Simulation summary

crystal, space group, method, formation energy [eV/atom]
S1 Se2 Zn3, No. 156, r2SCAN+D3(BJ)-ATM, -0.89